First-principles data

A free-standing 0.42 nm thick (11-20) film of trigonal Pd2Al3 in P-3m1, trigonal (at 300 K, for charge transport in the [1-100] direction in a slab of 2 atomic planes) was studied in PBEsol + non-self-consistent spin-orbit coupling on rescaled r2SCAN geometries (remark: not checked against measurements), where its ballistic conductance per unit width equals 5.19 G₀/nm, its ballistic Landauer conductance per cross-sectional area G/A equals 0.956 ×10¹⁵ S/m², its conductance per unit cross section relative to bulk in the ballistic limit equals 1.69 and its σ/σ_bulk (same constant τ) equals 1.05.